First-principles data

Q: What does r²SCAN0 give for SrCaGeS$_4$ (space group Fdd2) (remark: doubtful: it includes the strain energy of another functional's geometry)?
A: The mixing enthalpy with respect to Fddd Ca$_2$GeS$_4$ and Fddd Sr$_2$GeS$_4$ is -0.831 meV/atom.